First-principles data

pristine GaN (10-10) facet, surface Ga atom (bonded to 3 N, and to O of the adsorbate; level with the adsorbate-free surface's top heavy atom) beside intact adsorbed O3, θ = 1.01 nm⁻²; r2SCAN on r2SCAN+rVV10 geometries (remark: at best metastable, as a reacted form is lower); initial-state Bader charge of Ga (no core hole) 1.68 e; Bader charge on Ga in the core-hole state, including the charge of the hole 2.00 e
β-Ga$_2$O$_3$ in C2/m, monoclinic, $\mathrm{Zr_{Ga}}$–$\mathrm{O_{i}}$ center, +1 charge state, on the gallium site coordinated by 6 O at 1.94 to 2.07 Å and the oxygen site coordinated by 3 Ga at 1.84 to 1.94 Å; r²SCAN; Bader charge of one Ga atom 2.8 Å from the defect center 1.92 e; average net Bader charge of 2 oxygen atoms at a distance of 2.9 Å from the defect centre -1.27 e; Bader charge of one Ga atom 3.0 Å from the defect center 2.00 e; Bader charge of one O atom 3.1 Å from the defect center -1.33 e; average net Bader charge of 2 oxygen atoms at a distance of 3.7 Å from the defect centre -1.29 e; Bader charge of one Ga atom 3.9 Å from the defect center 2.00 e
monoclinic ZrO$_2$, $\mathrm{Ga_{Zr}}$–$\mathrm{Ta_{Zr}}$ center, charge 0, atom: Ga with 6 O at 1.92 to 2.22 Å, part of the defect; r²SCAN; ground-state partial charge on gallium from Bader analysis 1.99 e
zinc-blende GaSb in F-43m, Sb on Ga's site, charge 0, atom: Ga with 4 Sb at 2.65 Å, 4.4 Å from the defect; r²SCAN; ground-state partial charge on gallium from Bader analysis 0.32 e; Δq$_{Bader}$(Ga) relative to the pristine bulk 0.01 e
bare (101) surface of anatase TiO$_2$, Ga atom (bonded to 3 C, and to O of the surface) of intact adsorbed GaEt3, θ = 0.86 nm⁻²; r2SCAN on r2SCAN+rVV10 geometries; initial-state Bader charge of Ga (no core hole) 1.31 e; Bader charge on Ga in the core-hole state, including the charge of the hole 1.58 e; change in adsorbate Bader electron population from the ground state to the core-hole state (overestimates electron transfer) 0.18
alpha-Al$_2$O$_3$ in R-3c, rhombohedral, $\mathrm{Ga_{Al}}$–$\mathrm{Ge_{Al}}$ center, charge -1, atom: Ga with 6 O at 1.95 to 2.00 Å, part of the defect; r²SCAN; ground-state partial charge on gallium from Bader analysis 1.99 e
zinc-blende GaP, $\mathrm{Cd_{Ga}}$–$\mathrm{O_{P}}$ center, in the q = 0 charge state; r²SCAN; average net Bader charge of 3 gallium atoms at a distance of 2.7 Å from the defect centre 0.98 e; average net Bader charge of 3 phosphorus atoms at a distance of 3.2 Å from the defect centre -0.80 e; average net Bader charge of 5 phosphorus atoms at a distance of 3.9 Å from the defect centre -0.80 e; average net Bader charge of 2 gallium atoms at a distance of 4.1 Å from the defect centre 0.80 e; average net Bader charge of 3 phosphorus atoms at a distance of 4.6 Å from the defect centre -0.80 e
TaN in P-62m, hexagonal, vacancy-mediated migration of gallium, occupying the Ta lattice site, associated with a missing Ta atom; r²SCAN; Bader charge of Ga in the lowest-energy configuration 1.12 e; magnetic moment of Ga in the lowest-energy state 0 μ_B; defect-induced volume change upon relaxation, lowest-energy state -0.6 Å³; closest Ga-N contact in the lowest-energy structure 1.86 Å
a-InGaZnO$_4$ (6.9 OH/nm²), surface Ga atom (bonded to 3 O, and to N of the adsorbate; 1.0 Å below the adsorbate-free surface's top heavy atom) beside the adsorbed product of the step O-H* + Ta(NtBu)(NEt2)3 → O-Ta(NtBu)(NEt2)2* + HNEt2, θ = 0.86 nm⁻²; r2SCAN on r2SCAN+rVV10 geometries (remark: one small patch, and a learned potential made the glass; the surface is metastable, as it has a lower form; the product may have lower forms); initial-state Bader charge of Ga (no core hole) 1.83 e; Bader charge on Ga in the core-hole state, including the charge of the hole 2.19 e
Ga_i in amorphous Ta$_2$O$_5$, charge q = +3, average of all cells; r²SCAN (remark: a learned potential made the glass); Bader charge of Ga at the migration saddle point 1.95 e; M$_{tot}$ at the migration TS 0.0 μ_B; distance from Ga to its nearest atom at the transition state of migration 1.81 Å; glass strain energy at the top of the migration barrier 5.14 eV
α-Ge, $\mathrm{Ga_{Ge}}$–$\mathrm{Si_{Ge}}$ center, at the measured lattice, charge -1, atom: Ga with 1 Si at 2.38 Å and 3 Ge at 2.43 Å, part of the defect; r²SCAN; ground-state partial charge on gallium from Bader analysis 0.30 e